Simulation summary

## In2SnSTe2 (space group P3m1)
r2SCAN meta-GGA results
volume per atom: 28.7 Å³ per atom

## hexagonal Pd$_{3}$Np (space group P6$_{3}$/mmc)
PBEsol+SOC results
net magnetization: 0.73 Bohr magnetons per atom

## orthorhombic SnMn$_{3}$Sc$_{8}$N$_{2}$ (space group Amm2)
DFT (PBEsol) results
theoretical E$_{g}$: 0.00 eV

## PtAuAg2 (space group R-3m), +2.4% uniaxial strain along [0001], other dimensions held
DFT (PBEsol) results
electronic DOS in a window of about ±0.2 eV centered on the Fermi energy: 0.344 states/eV per atom
average band velocity magnitude at E$_{F}$: 9.519 10⁵ m/s
σ$_{uniaxial}$ (tensile > 0): 5.292 GPa

## hexagonal Co$_{2}$Cu$_{3}$Mo (space group P$\bar{6}$m2)
DFT (PBEsol) results
E$_{f}$: 0.27 eV atom⁻¹

## monoclinic Si$_{2}$H$_{7}$NS (space group Cc)
HSE06 hybrid DFT results
m$_{e}$*: 0.67 m_0

## monoclinic MgSbTe$_{2}$I (space group C2/m)
DD-r²SCANH results
theoretical direct gap E$_{g}$,dir: 1.942 eV

## tetragonal IrErSi$_{3}$ (space group I4mm), uniaxially strained by -1.6% along [001]
DFT (PBEsol) results
electronic DOS in a window of about ±0.2 eV centered on the Fermi energy: 1.613 states/eV per atom
spin polarisation of the electronic states near the Fermi level: -84.16 %
largest local magnetic moment (spin contribution): 2.473 μB
ΔE vs. the undeformed cell: 2.268 meV per atom
σ$_{uniaxial}$ (tensile > 0): -2.645 GPa